Computed values

Cmcm Sr2Ta2O7(010) on I4/mmm Tb2O2Te(103) by r2SCAN+rVV10 with HSE06 band edges (remark: 4f levels left out) -> valence offset (film less substrate) -3.88 eV, conduction offset (film less substrate) -1.29 eV
tetragonal tetrapalladium sulfide (100) on a monoclinic AlGa₃N₄(010) [wurtzite (11-20)] substrate by r2SCAN+rVV10 -> shortest distance across 2.07 Å, interface dipole -0.27 eV
crystalline Mo3Nb on amorphous ZrO2 with 2 O/nm² between them by DFT (r2SCAN) (remark: a learned potential made the glass) -> work function of the parted electrode 4.221 eV, unrelaxed work of separation 3.134 J/m²
Ti3SiC2 on InP(110) by DFT (r2SCAN) -> interface energy -0.69 J/m²
Nb₂AlC/diamond(111) stack by r2SCAN with HSE06 band edges (remark: this method failed its lab check) -> electron barrier 4.41 eV, hole barrier 0.89 eV
WNi₄/InGaAs₂(001) stack by r2SCAN with HSE06 band edges (remark: this method failed its lab check) -> electron barrier -0.02 eV, hole barrier 0.53 eV
cubic beryllium sulfide (110) grown on rhombohedral germanium telluride (112̄0) by r2SCAN+rVV10 with HSE06 band edges -> valence offset (film less substrate) -2.21 eV, conduction offset (film less substrate) 1.16 eV
B in place of Ge at the interface of NiGe(001) on Ge(001), 1.03×10¹⁴ per cm² by DFT (r2SCAN) (remark: another sort of site lies lower; the contact is strongly strained; an idealized interface; this method failed its lab check) -> segregation energy (from the interior of Ge) -0.42 eV, segregation energy (from the interior of NiGe) -0.82 eV, partition energy (inside NiGe less inside Ge) 0.40 eV
P-4m2 InGaP2(112) [zincblende (110)] on I-42d CdSnP2(110), fit 3 by r2SCAN+rVV10 with dielectric-dependent hybrid r2SCAN band edges (remark: not checked against measurements) -> valence offset (film less substrate) -0.07 eV, conduction offset (film less substrate) 0.54 eV
ScIn₃/zinc oxide (101̄0) stack by DFT (r2SCAN) -> interface energy -2.23 J/m²
cubic lanthanum monosulfide (100) on a cubic scandium nitride (100) substrate by r2SCAN+rVV10 -> shortest distance across 2.77 Å, interface dipole -1.13 eV
Be substituting for Ga or In at the In₀.₂₅Ga₀.₇₅N/GaN(0001) interface, incorporated dose: 2.85x10^14 at/cm2 by DFT (r2SCAN) -> segregation energy (from the interior of GaN) -0.23 eV, segregation energy (from the interior of In0.25Ga0.75N) 0.12 eV, partition energy (inside In0.25Ga0.75N less inside GaN) -0.34 eV
hexagonal potassium antimonide (0001) on a hexagonal molybdenum diselenide (0001) substrate by r2SCAN+rVV10 -> work of separation 0.40 J/m², shortest distance across 3.33 Å, interface dipole -2.14 eV
interface of InAs₀.₆₈₇₅P₀.₃₁₂₅ with Hg₀.₂₅Zn₀.₇₅Te on GaSb(110) by HSE06 + SOC (remark: this method failed a lab check: barrier for electrons) -> electron barrier from the first layer into the second 1.061 eV
2D heterostructure HfSSe/palladium diselenide by HSE06 with r2SCAN's spin-orbit shift -> theoretical lower sheet's gap 2.252 eV, theoretical upper sheet's gap 1.411 eV
rhenium(0001)–K-terminated potassium magnesium fluoride (001) interface by r2SCAN+rVV10 with HSE06 band edges -> electron barrier 5.68 eV
titanium electrode on a-HfO₂ by DFT (r2SCAN) (remark: a learned potential made the glass) -> work function of the parted electrode 3.600 eV, unrelaxed work of separation 4.188 J/m²
H as an interstitial at the interface of C49-TiSi2(021) on Si(110), 0.6×10¹⁴ per cm² by DFT (r2SCAN) (remark: the contact is strongly strained; an idealized interface; this method failed its lab check) -> segregation energy (from the interior of Si) -1.70 eV, segregation energy (from the interior of C49-TiSi2) -1.03 eV
orthorhombic barium titanate (010) grown on orthorhombic silver selenate (011) by r2SCAN+rVV10 with HSE06 band edges -> valence offset (film less substrate) 0.19 eV, conduction offset (film less substrate) 1.67 eV
niobium carbide (100)/α-In₂Se₃ monolayer (tetrahedral indium down) contact by r2SCAN+rVV10 -> unrelaxed work of separation 0.494 J/m², spacing 3.12 Å, work function of the contact 3.650 eV, change of vacuum level on adding the sheet 1.685 eV
orthorhombic gadolinium aluminate (001) grown on orthorhombic Rb₂PtS₂(001) by r2SCAN+rVV10 with HSE06 band edges (remark: 4f levels left out) -> valence offset (film less substrate) -4.41 eV, conduction offset (film less substrate) 0.02 eV
tetragonal terbium oxytelluride (101) grown on cubic ceria(111) by r2SCAN+rVV10 with HSE06 band edges (remark: 4f levels left out) -> valence offset (film less substrate) 2.65 eV, conduction offset (film less substrate) 0.94 eV
cubic nickel monoaluminide (111)/monoclinic aluminum niobate (001) interface by r2SCAN+rVV10 with HSE06 band edges (remark: this method failed a lab check: a barrier's change between two metals on one substrate) -> electron barrier 0.34 eV, hole barrier 4.78 eV
interface of In₀.₂₅Al₀.₃₁₂₅Ga₀.₄₃₇₅As₀.₆₈₇₅Sb₀.₃₁₂₅ with GaAs₀.₃₁₂₅Sb₀.₆₈₇₅ on InP(110) by HSE06 + SOC -> electron barrier from the first layer into the second 0.112 eV, hole barrier from the first layer into the second -0.407 eV, theoretical first layer's gap 0.988 eV, theoretical second layer's gap 0.693 eV
titanium nitride/cadmium sulfide (101̄0) stack by DFT (r2SCAN) -> interface energy 0.66 J/m²
crystalline TiAlN2 on amorphous Al2O3 with 2 O/nm² between them by DFT (r2SCAN) (remark: a learned potential made the glass; this method failed its lab check) -> effective work function 4.022 eV
tetragonal Ti₅Te₄(100) on a cubic Sc₄C₃(110) substrate by r2SCAN+rVV10 -> shortest distance across 1.90 Å
Hf2Si on InAlAs2(110) by r2SCAN with HSE06 band edges (remark: this method failed its lab check) -> electron barrier 0.42 eV, hole barrier 0.94 eV
tantalum(110)–TiO2-terminated strontium titanate (001) interface by r2SCAN+rVV10 (remark: this method failed a lab check: a work of adhesion's change between two substrates) -> work of separation 2.73 J/m², work of adhesion (at most twice the metal's surface energy) 2.73 J/m², contact angle 93 degrees
Hf₂Au/silicon(110) stack by DFT (r2SCAN) -> interface energy 0.58 J/m²
monoclinic arsenic telluride (201) on a tetragonal hafnium oxide (001) substrate by r2SCAN+rVV10 -> work of separation 0.29 J/m², shortest distance across 2.84 Å, interface dipole -0.47 eV
cubic zirconium dodecaboride (111) on a hexagonal barium aluminate (0001) substrate by r2SCAN+rVV10 (remark: this method failed a lab check: work of separation) -> work of separation 2.06 J/m²